DFT results

Compound; Symmetry; Theory; R2SCAN gap without the coupling [eV]
CsTlHgCl4; No. 11; DFT-r2SCAN; 3.14
TlCeCuSe3; No. 63; DFT-r2SCAN; 0.64
ZnHSe; No. 12; DFT-r2SCAN; 2.39
C12H9ClN2O; No. 2; DFT-r2SCAN; 2.80